antifluorite sodium sulphide
functional: PBEsol
vL (polycrystal): 5.507 km/s
vt (polycrystal): 3.167 km/s
Debye characteristic temperature from elastic data: 369.3 K

NiIrV6 in No. 200
functional: MACE-MPA-0 (machine-learned potential)
vL (polycrystal): 5.923 km/s
vt (polycrystal): 3.199 km/s
Debye characteristic temperature from elastic data: 450.6 K

La4Se3S in No. 221
functional: PET-OMAD-S (machine-learned potential)
vL (polycrystal): 3.896 km/s
vt (polycrystal): 1.655 km/s
Debye characteristic temperature from elastic data: 186.2 K

AlSr3O in No. 221
functional: PET-OMAD-S (machine-learned potential)
vL (polycrystal): 4.585 km/s
vt (polycrystal): 2.759 km/s
Debye characteristic temperature from elastic data: 304.4 K

Sr3PBr3 in Pm-3m
functional: PET-OMAD-S+D3(BJ) (machine-learned potential)
vL (polycrystal): 4.131 km/s
vt (polycrystal): 2.364 km/s
Debye characteristic temperature from elastic data: 247.5 K

Ag2Ir2Ca3BaN2 in No. 69
functional: PBEsol
vL (polycrystal): 4.317 km/s
vt (polycrystal): 2.380 km/s
Debye characteristic temperature from elastic data: 289.9 K

Zr3LuN4 in No. 221
functional: MACE-MPA-0 (machine-learned potential)
vL (polycrystal): 7.276 km/s
vt (polycrystal): 4.237 km/s
Debye characteristic temperature from elastic data: 606.3 K

antiperovskite Ca3NBi in No. 221
functional: PET-OMAD-S (machine-learned potential)
vL (polycrystal): 5.034 km/s
vt (polycrystal): 3.198 km/s
Debye characteristic temperature from elastic data: 369.6 K

InAl4P5 in Cm
functional: HSE06
vL (polycrystal): 7.146 km/s
vt (polycrystal): 4.027 km/s
Debye characteristic temperature from elastic data: 480.2 K

InGa2Ca2 in No. 71
functional: PBEsol
vL (polycrystal): 4.224 km/s
vt (polycrystal): 2.434 km/s
Debye characteristic temperature from elastic data: 278.1 K

Rh4TiHf3As4 in No. 215
functional: PBEsol
vL (polycrystal): 4.960 km/s
vt (polycrystal): 2.449 km/s
Debye characteristic temperature from elastic data: 314.0 K

RhAl (rhodium aluminide) in No. 166
functional: PET-OMAD-S (machine-learned potential)
vL (polycrystal): 6.257 km/s
vt (polycrystal): 3.469 km/s
Debye characteristic temperature from elastic data: 488.1 K

CdMg3Te2S2 in No. 35
functional: PBEsol
vL (polycrystal): 4.152 km/s
vt (polycrystal): 1.950 km/s
Debye characteristic temperature from elastic data: 215.5 K

AlZrTa in Cmme
functional: PBEsol
vL (polycrystal): 4.285 km/s
vt (polycrystal): 1.863 km/s
Debye characteristic temperature from elastic data: 236.6 K

HgMg3Se4 in No. 215
functional: PET-MAD-S 1.6 (machine-learned potential)
vL (polycrystal): 3.931 km/s
vt (polycrystal): 1.946 km/s
Debye characteristic temperature from elastic data: 216.3 K

PbMo3 in No. 223
functional: PET-OMat-S (machine-learned potential)
vL (polycrystal): 5.025 km/s
vt (polycrystal): 2.648 km/s
Debye characteristic temperature from elastic data: 340.9 K

FeNiSb in P-62m
functional: PBEsol
remark: not the ground state
vL (polycrystal): 4.481 km/s
vt (polycrystal): 1.828 km/s
Debye characteristic temperature from elastic data: 252.5 K

Ga3AuCa2 in No. 8
functional: PBEsol
vL (polycrystal): 4.160 km/s
vt (polycrystal): 2.380 km/s
Debye characteristic temperature from elastic data: 287.0 K

AuFe4Ti in No. 216
functional: MACE-MPA-0 (machine-learned potential)
vL (polycrystal): 5.038 km/s
vt (polycrystal): 2.743 km/s
Debye characteristic temperature from elastic data: 384.2 K

half-Heusler CoVGe
functional: PET-OMAD-S (machine-learned potential)
vL (polycrystal): 6.199 km/s
vt (polycrystal): 3.335 km/s
Debye characteristic temperature from elastic data: 465.9 K

GaZn2CuSr in No. 44
functional: PBEsol
vL (polycrystal): 4.027 km/s
vt (polycrystal): 2.105 km/s
Debye characteristic temperature from elastic data: 263.0 K

InCuY2 in No. 225
functional: PET-OMat-S (machine-learned potential)
vL (polycrystal): 4.002 km/s
vt (polycrystal): 2.087 km/s
Debye characteristic temperature from elastic data: 240.2 K

MoHfTiC3 in No. 44
functional: PBEsol
vL (polycrystal): 7.793 km/s
vt (polycrystal): 4.693 km/s
Debye characteristic temperature from elastic data: 701.7 K

Ni2Pt2Mn in No. 12
functional: PBEsol
remark: not the ground state
vL (polycrystal): 4.681 km/s
vt (polycrystal): 2.390 km/s
Debye characteristic temperature from elastic data: 340.8 K